Calculated properties

Compound, Space group, Case, experiment, Method, Remark, Calculated band gap [eV]
ScB5N6, Amm2, on the lattice of AlB5N6, -, GFN1-xTB (tight binding), doubtful: it relaxed to a cell whose proportions differ from the given one's by over 8%, 0.58
Co4GeSi3, R3, "+1.5% biaxial strain in the (0001) plane, other dimensions held", -, HSEsol, -, 0.00
WC-type tungsten mononitride, -, "+1.6% biaxial strain in the (0001) plane, other dimensions held", -, DFT (r2SCAN), -, 0.00
Ge2SeSO6, Pm, -, -, r²SCANh, -, 3.78
Pb2ZrTiO6 (PZT 50/50), P4mm, +1.2% biaxial strain in the (001) plane, -, DFT (r2SCAN), -, 2.11
FePd (iron palladium), Pm-3m, at 3 GPa, -, DFT (PBEsol), not the ground state, 0.00
Al2PAs, R3m, -2.4% biaxial strain in the (0001) plane, -, HSE06@PBE, -, 1.79
CsCl-type RbBr, Pm-3m, on the lattice of CsBr, "unstrained RbBr (NaCl structure, Fm-3m): band gap 7.2 eV", DFT (PBEsol), -, 3.66
TlInClBr, P4mm, +2% uniaxial strain along [001], -, DFT (LDA), -, 0.96
Ga2AlAs3, Imm2, -2% biaxial strain in the (001) plane, -, PBEsol+D3(BJ), -, 1.13
La4CuAlO8, C2/m, -, -, PBE+U, -, 1.00
pyrite-type iridium diselenide, -, -, "IrSe2 (Pnma): optical gap 1.0 eV (298 K, approximate)", DFT (PBE), -, 0.00
HfTiO4 (hafnium titanate), P4/nbm, started as Pban, "HfTiO4 (orthorhombic, Pbcn): optical gap 3.42 eV (nanostructure, nanocrystalline sputtered film, allowed indirect transition, optical transmission)", DFT (PBEsol), -, 3.03
SnSi2Ge3, Imm2, +1% uniaxial strain along [001], -, GW (G₀W₀@PBE), -, 0.68
Y2Sc2AlInN6, P2/m, -1.5% biaxial strain in the (001) plane, -, DFT (r2SCAN), -, 1.05
TaVO5, C2/m, +1% biaxial strain in the (001) plane, -, DFT (PBE), -, 1.56
Ba3ZrTi2O9, Amm2, -, -, PBE+U, -, 2.85
Cd2MnZnTe4, Cm, -, -, PBEsol+U, -, 0.65
Ca2Ge, Pnma, -, -, HSE06@PBE, -, 0.82
CoNi2Cu, C2/m, "+2% biaxial strain in the (001) plane, other dimensions held", -, DFT (PBEsol), -, 0.00
TlGaTeSe, Amm2, -, -, HSE06@PBE, -, 0.76
Sn5C4Ge, Imm2, -, -, DFT (PBEsol), -, 0.00
GaAl2P3, Cm, -, -, HSE06@PBE, -, 2.35
KTaO3 (potassium tantalate), Pm-3m, +1.6% biaxial strain in the (001) plane, "unstrained KTaO3 (perovskite, Pm-3m): band gap 3.5 eV", GW (G₀W₀@LDA), -, 3.44